{"formula": "BaF2(111)", "case": "top Ba atom (originally bonded to 7 F) carrying 1 NMe2 (the surface has 1 F fewer), 1.48 nm² cell", "xc": "r2SCAN+rVV10", "Bader charge of the Ba atom [e]": 1.69, "total Bader charge of the ligands [e]": -0.80, "outward displacement of the Ba atom [Å]": 0.00, "length of the Ba atom's shortest bond to the surface [Å]": 2.61, "number of the Ba atom's remaining bonds to the surface": 6}